DFT results

According to r²SCAN+rVV10, InCdAgS₃(100) (space group Cc) (remark: may be polar) has a surface energy of 0.59 J/m^2. At the r²SCAN+rVV10 level, MoSe₇F₄₈(11-23) (space group R-3) shows a surface energy of 0.13 J/m^2.